DFT-r2SCAN gives the (110) surface of TmNi4Au (F-43m) (ending in TmNi2Au over 2 Ni and, on the other side, ending in 2 Ni over TmNi2Au) a mean surface energy γ of 1.97 J m-2 and a mean tensile surface stress τ (in-plane average) of 1.7 N/m.

DFT-r2SCAN gives the (10-1) surface of tantalum sulfide Ta3S5 (P1) (top layer half a plane of Ta, then 5 S) a mean surface energy γ of 0.72 J m-2 and a mean tensile surface stress τ (in-plane average) of -0.6 N/m.

DFT-r2SCAN predicts that the (10-10) surface of nickel iridium fluoride NiIr2F9 (P321) (top layer half a plane of NiF, then F) has a mean surface energy γ of 0.69 J m-2 and a mean tensile surface stress τ (in-plane average) of -0.2 N/m.

DFT-r2SCAN gives the (10-11) surface of Ti-Pd-Al compound TiPdAl (P63/mmc) (top layer Al, then Ti and, on the other side, top layer Pd, then Ti) a mean surface energy γ of 2.01 J m-2 and a mean tensile surface stress τ (in-plane average) of 1.6 N/m.

DFT-r2SCAN gives the (101) surface of La3Co2B2N3 (I4/mmm) (top layer Co, then B and, on the other side, top layer La, then N and La) a mean surface energy γ of 1.86 J m-2 and a mean tensile surface stress τ (in-plane average) of 0.5 N/m.

DFT-r2SCAN predicts that the (0001) surface of NdAuSb (P63/mmc) (ending in Nd over Au and, on the other side, ending in Au over Sb) has a mean surface energy γ of 1.12 J m-2 and a mean tensile surface stress τ (in-plane average) of 0.3 N/m.

DFT-r2SCAN gives the (101) surface of erbium rhodium silicide ErRh2Si2 (I4/mmm) (top layer Rh, then Si and, on the other side, top layer Er, then Rh) a mean surface energy γ of 2.12 J m-2 and a mean tensile surface stress τ (in-plane average) of 0.9 N/m.

DFT-r2SCAN predicts that the (10-10) surface of AlB2-type YB2 (P6/mmm) (ending in Y over B and, on the other side, ending in B over B) has a mean surface energy γ of 2.50 J m-2 and a mean tensile surface stress τ (in-plane average) of 1.6 N/m.

DFT-r2SCAN gives the (110) surface of antiperovskite manganese nickel nitride (Pm-3m) (top layer MnNiN, then 2 Mn and, on the other side, top layer 2 Mn, then MnNiN) a mean surface energy γ of 1.78 J m-2 and a mean tensile surface stress τ (in-plane average) of 1.3 N/m.

r²SCAN+rVV10 gives the (100) surface of PbSn3Te4 (Pm-3m) (ending in Sn2Te2 over PbSnTe2 and, on the other side, ending in PbSnTe2 over Sn2Te2) a mean surface energy γ of 0.34 J m-2 and a mean tensile surface stress τ (in-plane average) of -0.1 N/m.

DFT-r2SCAN predicts that the (100) surface of Hf3Si2 (P4/mbm) (ending in Hf over Si and, on the other side, ending in Si over Hf) has a mean surface energy γ of 2.32 J m-2 and a mean tensile surface stress τ (in-plane average) of 1.9 N/m.

DFT-r2SCAN gives the (101) surface of neodymium rhenium oxide Nd3ReO7 (Cmcm) (top layer O, then O and O) a mean surface energy γ of 0.98 J m-2 and a mean tensile surface stress τ (in-plane average) of 0.7 N/m.

DFT-r2SCAN predicts that the (001) surface of orthorhombic MnAl6 (top layer 2 Al, then Al and, on the other side, top layer Al, then MnAl2) has a mean surface energy γ of 1.43 J m-2 and a mean tensile surface stress τ (in-plane average) of 1.0 N/m.

DFT-r2SCAN predicts that the (10-10) surface of Y-Mg-Zn compound YMgZn (P-62m) (top layer Mg, then Zn and, on the other side, top layer YMgZn, then Mg) has a mean surface energy γ of 1.27 J m-2 and a mean tensile surface stress τ (in-plane average) of 0.4 N/m.

DFT-r2SCAN gives the (001) surface of Co-Ni compound CoNi5 (C2/m) (top layer Ni, then Ni, Ni and Co and, on the other side, top layer Ni, then Ni and Co) a mean surface energy γ of 2.49 J m-2 and a mean tensile surface stress τ (in-plane average) of 2.1 N/m.

DFT-r2SCAN gives the (001) surface of lanthanum yttrium oxide LaY15O24 (C2) (top layer YO3, then LaY and, on the other side, top layer YO2, then O, 2 Y, YO3 and YO2) a mean surface energy γ of 1.27 J m-2, an energy of occupied surface states above the valence band maximum of 0.34 eV, an offset of the empty surface band minimum below the bulk CBM of 0.78 eV and a mean tensile surface stress τ (in-plane average) of 0.4 N/m.

DFT-r2SCAN gives the (10-11) surface of PuNi3-type YIr3 (top layer Y, then Ir and, on the other side, top layer Ir, then Y) a mean surface energy γ of 2.13 J m-2 and a mean tensile surface stress τ (in-plane average) of 3.1 N/m.

DFT-r2SCAN gives the (111) surface of Mn-V-Al compound Mn2VAl (Fm-3m) (top layer half a plane of Mn, then Al and, on the other side, top layer half a plane of Mn, then V) a mean surface energy γ of 2.24 J m-2 and a mean tensile surface stress τ (in-plane average) of 0.7 N/m.

DFT-r2SCAN gives the (101) surface of Y4CON2 (I4/mmm) (top layer YO, then YN and, on the other side, top layer YN, then YC) a mean surface energy γ of 1.63 J m-2 and a mean tensile surface stress τ (in-plane average) of 0.4 N/m.

r²SCAN+rVV10 predicts that the (101) surface of strontium bismuth oxide Sr10Bi4O3 (I4/mmm) (top layer SrO, then Sr, SrO and Sr and, on the other side, top layer Sr, then Bi) has a mean surface energy γ of 0.47 J m-2 and a mean tensile surface stress τ (in-plane average) of 1.2 N/m.

DFT-r2SCAN gives the (010) surface of barium magnesium titanium oxide BaMg2Ti2O7 (Imm2) (top layer BaO, then TiO2 and, on the other side, top layer TiO2, then O) a mean surface energy γ of 1.29 J m-2, an energy of occupied surface states above the valence band maximum of 0.94 eV and a mean tensile surface stress τ (in-plane average) of 1.9 N/m.

DFT-r2SCAN gives the (100) surface of La-Mg-Cu compound La2MgCu2 (P4/mbm) (top layer Mg, then Cu and, on the other side, top layer Cu, then La) a mean surface energy γ of 1.03 J m-2 and a mean tensile surface stress τ (in-plane average) of 0.4 N/m.

DFT-r2SCAN predicts that the (102) surface of Zr-Cu-Zn compound Zr2CuZn3 (Pmm2) (top layer 2 Zn, then Zr and, on the other side, top layer CuZn, then Zr) has a mean surface energy γ of 1.52 J m-2 and a mean tensile surface stress τ (in-plane average) of 0.8 N/m.

DFT-r2SCAN gives the (001) surface of Y5Ge2O12 (C2/m) (top layer 2 O, then Y and, on the other side, top layer Y, then 2 O) a mean surface energy γ of 1.43 J m-2 and a mean tensile surface stress τ (in-plane average) of 0.1 N/m.

r²SCAN+rVV10 gives the (0001) surface of La5Sb3Br (P63/mcm) (ending in 2 La (out of La2Br) over La3Sb3 and, on the other side, ending in Br (out of La2Br) over La3Sb3) a mean surface energy γ of 0.94 J m-2 and a mean tensile surface stress τ (in-plane average) of 0.8 N/m.

DFT-r2SCAN predicts that the (110) surface of Ni-Ga compound Ni3Ga (Pm-3m) (top layer NiGa, then 2 Ni and, on the other side, top layer 2 Ni, then NiGa) has a mean surface energy γ of 2.23 J m-2 and a mean tensile surface stress τ (in-plane average) of 1.7 N/m.

DFT-r2SCAN predicts that the (100) surface of titanium sulfide Ti8S3 (C2/m) (top layer S, then Ti, Ti and S and, on the other side, top layer Ti, then S (out of TiS), Ti and Ti) has a mean surface energy γ of 1.71 J m-2 and a mean tensile surface stress τ (in-plane average) of 0.9 N/m.

DFT-r2SCAN gives the (110) surface of yttrium scandium oxide Y2Sc2O (P4/mmm) (top layer Sc2O, then 2 Y and, on the other side, top layer 2 Y, then Sc2O) a mean surface energy γ of 1.17 J m-2 and a mean tensile surface stress τ (in-plane average) of 1.2 N/m.

DFT-r2SCAN predicts that the (001) surface of Ca-Y-Au-Ga compound CaYAu2Ga4 (Amm2) (top layer Y, then 2 Ga and, on the other side, top layer Ca, then 2 Ga) has a mean surface energy γ of 1.01 J m-2 and a mean tensile surface stress τ (in-plane average) of 0.9 N/m.

DFT-r2SCAN predicts that the (001) surface of L10 CoPt (P4/mmm) (ending in Co over Pt and, on the other side, ending in Pt over Co) has a mean surface energy γ of 2.19 J m-2 and a mean tensile surface stress τ (in-plane average) of 0.9 N/m.

DFT-r2SCAN gives the (0001) surface of SrAgGa (P-6m2) (ending in Sr over AgGa and, on the other side, ending in AgGa over Sr) a mean surface energy γ of 0.78 J m-2 and a mean tensile surface stress τ (in-plane average) of 0.3 N/m.

DFT-r2SCAN gives the (100) surface of strontium rhodium tin antimonide Sr2Rh4Sn3Sb (P-4m2) (top layer SrRh2SnSb, then SrRh2Sn2 and, on the other side, top layer SrRh2Sn2, then SrRh2SnSb) a mean surface energy γ of 0.99 J m-2 and a mean tensile surface stress τ (in-plane average) of 1.4 N/m.